Calculated properties

[binary-encounter-Bethe (BEB) theory on G0W0 levels//ωB97X-D3(BJ)] gaseous SiH2(SMe), name: dihydrido(methanethiolato)silicon (remark: this method missed its lab check): total electron-impact ionization cross section at the peak = 11.7 Å²